DFT results

Formula & Space group & Theory & Bulk elastic modulus [GPa] \\
\hline
intermetallic Nd$_2$IrCu & P2$_1$/m & DFT (r2SCAN) & 80 \\